In0.25Al0.75As/In0.8125Ga0.1875P on InP(001) was studied in HSE06 + SOC, where its barrier height for electrons going from In₀.₂₅Al₀.₇₅As to In₀.₈₁₂₅Ga₀.₁₈₇₅P equals -0.444 eV, its barrier height for holes going from In₀.₂₅Al₀.₇₅As to In₀.₈₁₂₅Ga₀.₁₈₇₅P equals 0.059 eV, its calculated energy gap of In₀.₂₅Al₀.₇₅As equals 1.753 eV and its calculated energy gap of In₀.₈₁₂₅Ga₀.₁₈₇₅P equals 1.368 eV.